First-principles data

GeSi [I2_12_12_1, orthorhombic]; DFT-LDA; ΔHf: 0.01 eV/atom
Ca2CdGe (calcium cadmium germanide) [Fmmm, orthorhombic]; SevenNet-l3i5 (machine-learned potential); ΔHf: -0.47 eV/atom
O8Si2Sr2Zr [P4bm, tetragonal]; SevenNet-l3i5 (machine-learned potential); ΔHf: -3.00 eV/atom
InGa7Se8 (indium gallium selenide) [P3m1, trigonal]; optB88-vdW (remark: doubtful: it includes the strain energy of another functional's geometry); ΔHf: -0.56 eV/atom
GeSc4Te7 [P-3m1, trigonal]; r2SCAN+rVV10; ΔHf: -1.16 eV/atom
Sc3TaO7 (scandium tantalum oxide) [C222_1, orthorhombic]; DFT (PBE); ΔHf: -3.27 eV/atom
Rh-Co compound RhCo3 [P-6m2, hexagonal]; PET-OMat-S (machine-learned potential); ΔHf: 0.04 eV/atom
Sc5AlN6 (scandium aluminum nitride) [P31m, trigonal]; PET-OMat-S (machine-learned potential); ΔHf: -1.74 eV/atom
Ti2NbN3 (titanium niobium nitride) [Pmmn, orthorhombic]; DFT-LDA (remark: doubtful: it includes the strain energy of another functional's geometry); ΔHf: -1.92 eV/atom
Sr2SnNbO6 (strontium tin niobium oxide) [P4/mmm, tetragonal]; rSCAN; ΔHf: -2.75 eV/atom
GaAlN2 [Cm]; r2SCAN+D4 (remark: doubtful: it includes the strain energy of another functional's geometry); ΔHf: -1.20 eV/atom
BeGeSb2 [R3m, rhombohedral]; DFT-LDA; ΔHf: 0.09 eV/atom